Simulation summary

amorphous HfO2 with 6.7 F per nm², Mo atom (bonded to 6 F, and to O of the surface) of intact adsorbed MoF6, coverage 0.84 per nm²; r2SCAN on r2SCAN+rVV10 geometries (remark: one small patch, and a learned potential made the glass; the surface is metastable, as it has a lower form; a bond of the surface opens; less sure, as electrons probably drifted into a level that the hole pulls down); q_Bader(Mo) with the core hole (hole charge included) 2.75 e; ΔN_Bader of the adsorbate (core-hole state minus ground state, overestimates charge transfer) 0.69
metal-insulator-metal stack (monoclinic HfO₂(010), Mo(110) electrodes, O excess of 5.6 atoms/nm²), Mo atom (bonded to 1 H at 1.81 Å and 10 Mo at 2.61 to 3.28 Å; bonded to the added H; in the electrode's outer plane) at interstitial H (1.6 Å into the monoclinic HfO2(010) from the electrode's outer plane) in a stack; r²SCAN (remark: one small model of the interface); net atomic charge of Mo from Bader analysis of the ground state 0.23 e
2H-MoS2 in P63/mmc, vacancy of S next to interstitial H, 2H polytype, at the measured lattice, charge +1; r²SCAN; mean Bader charge on 3 Mo atoms at 2.2 Å from the defect centre 1.20 e; atoms-in-molecules (AIM) charge of one sulfur atom 2.9 Å from the defect's center -0.59 e; mean Bader charge on 6 S atoms at 3.1 Å from the defect centre -0.62 e; mean Bader charge on 3 S atoms at 3.8 Å from the defect centre -0.63 e; mean Bader charge on 2 Mo atoms at 3.8 Å from the defect centre 1.25 e; mean Bader charge on 5 S atoms at 4.2 Å from the defect centre -0.59 e
trigonal Ni₂Al₃ in P3̄m1, vacancy-mediated Mo diffusion, substituting for Al, as a complex with a vacant Al site; r²SCAN; Bader charge of Mo in the lowest-energy configuration 0.51 e; μ(Mo) in the lowest-energy state 0 μ_B; relaxation volume in the lowest-energy state -2.4 Å3; shortest Mo-Ni distance in the lowest-energy state 2.39 angstrom; shortest Mo-Al distance in the lowest-energy state 2.79 angstrom
amorphous CaMgSi₂O₆ with one added Mo atom, charge q = +3, average of all cells; r²SCAN (remark: a learned potential made the glass); Bader charge of Mo in the initial state of the migration 1.92 e; net spin moment at the start of migration 3 μ_B; minimum Mo–neighbour separation at the beginning of the migration path 2.08 angstrom; strain energy of the glass in the initial state of migration 6.21 eV